{"formula": "FeAuZn", "sg": "P4/nmm, No. 129", "case": "(100) facet, 11.8 Å thick film", "xc": "GGA-PBEsol", "E_surf [J m-2]": 1.60}
{"formula": "TaIrSi", "sg": "Pnma, No. 62", "case": "silver at the iridium position, 12.5% Ag doping", "xc": "r2SCAN meta-GGA", "lattice constant a [Å]": 6.412, "unit-cell edge length b [Å]": 3.776, "length of lattice vector c [Å]": 7.327, "mean distance between the dopant and its 4 nearest neighbours [Å]": 2.482, "per-atom volume change ΔV/V0 [%]": 0.776}
{"formula": "Fr3Cu2AgSb2", "sg": "C2/m, No. 12", "xc": "PET-MAD-S 1.6 (machine-learned potential)", "arithmetic mean of the Voigt and Reuss shear moduli [GPa]": 5.75, "Young's modulus (Voigt–Reuss–Hill average) [GPa]": 15.83, "highest phonon frequency at q = 0 for the cell used in the calculation [1/cm]": 232.7, "Poisson's ratio (Hill)": 0.376, "polycrystalline P-wave velocity [km/s]": 2.108, "transverse elastic wave velocity in the polycrystal [km/s]": 0.941}
{"formula": "Ag3AuIn4O8", "sg": "R-3m, No. 166", "xc": "OFR2", "computed band gap Eg [eV]": 0.55}
{"formula": "Zr2TiAl", "sg": "Fm-3m, No. 225", "case": "scandium at the zirconium position, sublattice concentration 1/16", "xc": "r2SCAN meta-GGA", "mean density of states in a window of roughly ±0.4 eV centred on EF [states/eV per atom]": 0.716, "spin polarization near the Fermi level [%]": -15.73, "net spin magnetization integrated over the cell [Bohr magnetons]": 21.93, "maximum site-projected spin moment [Bohr magnetons]": 1.790}
{"formula": "Hf3CN2", "sg": "P-1", "xc": "r2SCAN meta-GGA", "lattice constant a [Å]": 3.221, "unit-cell edge length b [Å]": 5.579, "length of lattice vector c [Å]": 8.513}
{"formula": "CsVP2S7", "sg": "C2, No. 5", "case": "germanium at the phosphorus position, sublattice concentration 1/6", "xc": "HSE06 hybrid DFT", "lattice constant a [Å]": 8.686, "unit-cell edge length b [Å]": 9.731, "length of lattice vector c [Å]": 7.157, "mean distance between the dopant and its 4 nearest neighbours [Å]": 2.213, "per-atom volume change ΔV/V0 [%]": 0.596}
{"formula": "Zr2CuP", "sg": "Amm2, No. 38", "case": "neutral vacant zirconium site (next to 4 Cu and 3 P), 28 atoms per supercell", "xc": "GGA-PBEsol", "mean density of states in a window of roughly ±0.4 eV centred on EF [states/eV per atom]": 0.668}
{"formula": "Ti4MoN4", "sg": "I4/m, No. 87", "case": "(001) facet, 8.4 Å thick film", "xc": "r2SCAN+SOC", "remark": "doubtful: it includes the strain energy of another functional's geometry", "E_surf [J m-2]": 1.75}
{"formula": "Bi2Fe4O9", "sg": "Pbam, No. 55", "case": "arsenic at the bismuth position, sublattice concentration 1/4", "xc": "GGA-PBEsol", "remark": "not the ground state; doubtful: the cells may be in different spin or electronic states, so their differences needn't come from the stated change", "substitution energy E_sub [eV]": -0.65}
{"formula": "TaZn7", "sg": "Fm-3m, No. 225", "xc": "r2SCAN meta-GGA", "lattice constant a [Å]": 7.793}
{"formula": "LaPtSi2", "sg": "Cmcm", "xc": "HSE06 hybrid DFT", "ΘD (elastic) [K]": 355.8}
{"formula": "SrPd2P4", "sg": "I4/mmm, No. 139", "xc": "PET-OMAD-S (machine-learned potential)", "cell volume per atom [Å3/atom]": 19.0}
{"formula": "Ca4Sb2N", "sg": "I4/mmm, No. 139", "xc": "GGA-PBEsol", "enthalpy of formation [eV/atom]": -1.05}
{"formula": "Sc4Rh7Ge6", "sg": "Im-3m", "case": "Ga substituting for Ge, 1 in 12", "xc": "HSE12s", "mean density of states in a window of roughly ±0.4 eV centred on EF [states/eV per atom]": 0.346}
{"formula": "NbMo2Pt", "sg": "P42/mmc, No. 131", "case": "neutral vacant niobium site, 32 atoms per supercell", "xc": "r2SCAN+SOC", "mean density of states in a window of roughly ±0.4 eV centred on EF [states/eV per atom]": 1.010}
{"formula": "CuAgGeS3", "sg": "P1, No. 1", "xc": "BEEF-vdW", "remark": "doubtful: it includes the strain energy of another functional's geometry", "enthalpy of formation [eV/atom]": -0.30}
{"formula": "TiCu2Al", "sg": "P2/m, No. 10", "case": "neutral vacant titanium site, 36 atoms per supercell", "xc": "DFT-LDA", "mean density of states in a window of roughly ±0.4 eV centred on EF [states/eV per atom]": 0.760}
{"formula": "ceria (ceric oxide)", "observed": "band gap = 3.2 eV (approximate value)", "xc": "HSE06 hybrid DFT", "computed widest band gap in the vicinity of the Fermi level [eV]": 3.624, "computed ε(lowest unoccupied) − ε(highest occupied) [eV]": 3.624}
{"formula": "Ti5In2Bi", "sg": "I4/mmm, No. 139", "case": "silver at the indium position, sublattice concentration 1/8", "xc": "r2SCAN+SOC", "remark": "doubtful: it includes the strain energy of another functional's geometry", "substitution energy E_sub [eV]": 0.75}
{"formula": "Y4C5", "sg": "Pbam, No. 55", "case": "germanium at the carbon position (site 3 of 3), sublattice concentration 1/20", "xc": "PET-OMAD-S (machine-learned potential)", "substitution energy E_sub [eV]": 1.97}
{"formula": "BaCu4P2", "sg": "C2/m", "xc": "DFT-LDA", "mean density of states in a window of roughly ±0.2 eV centred on EF [states/eV per atom]": 0.366}
{"formula": "PdNi2Ge2Si", "sg": "P4mm, No. 99", "xc": "GGA-PBEsol", "C33 [GPa]": 277.7, "C44 [GPa]": 49.04, "Poisson's ratio (Hill)": 0.352, "polycrystalline P-wave velocity [km/s]": 5.180, "transverse elastic wave velocity in the polycrystal [km/s]": 2.476, "ΘD (elastic) [K]": 346.0}
{"formula": "ScW", "sg": "P4/nmm", "case": "(001) surface, 15.0 Å film", "xc": "r2SCAN+SOC", "E_surf [J m-2]": 0.80}
{"formula": "Ag3In", "sg": "Pmmn, No. 59", "case": "(100) facet, 9.4 Å thick film", "xc": "r2SCAN meta-GGA", "average nearest-neighbour interatomic distance [Å]": 2.929, "distance between the top and bottom atomic planes of the slab [Å]": 7.572, "shortest interatomic contact [Å]": 2.909}
{"formula": "MnTe2 (manganese ditelluride)", "sg": "Pa-3, No. 205", "case": "(001) facet, 12.6 Å thick film", "xc": "GGA-PBEsol", "computed band gap Eg [eV]": 0.00}
{"formula": "HfZrCTe", "sg": "P63mc, No. 186", "case": "neutral hydrogen interstitial, 32-atom cell, μi = μi(pure element)", "xc": "PET-OMat-S (machine-learned potential)", "formation energy [eV]": 0.56}
{"formula": "stannite Cu2HgSiTe4", "sg": "I-42m, No. 121", "case": "molybdenum at the copper position, sublattice concentration 1/8", "xc": "PET-OMAD-S (machine-learned potential)", "substitution energy E_sub [eV]": 3.04}
{"formula": "NiAuTe4", "sg": "P2/m, No. 10", "case": "neutral hydrogen interstitial, 24-atom cell, μi = μi(pure element)", "xc": "HSE06 hybrid DFT", "remark": "doubtful: it includes the strain energy of another functional's geometry", "formation energy [eV]": 0.61}
{"formula": "GaBNP", "case": "neutral vacant gallium site in a sheet, 32 atoms per supercell", "xc": "r2SCAN meta-GGA", "remark": "doubtful", "net spin magnetization integrated over the cell [Bohr magnetons]": 1}
{"formula": "Cd4SSe3", "sg": "P3m1, No. 156", "case": "silver at the cadmium position (site 3 of 8), sublattice concentration 1/24", "xc": "HSE06 hybrid DFT", "remark": "doubtful: it includes the strain energy of another functional's geometry", "substitution energy E_sub [eV]": 2.18}
{"formula": "YFe2Ga2C", "sg": "P4/mmm, No. 123", "xc": "r2SCAN meta-GGA", "lattice constant a [Å]": 3.833, "length of lattice vector c [Å]": 5.498}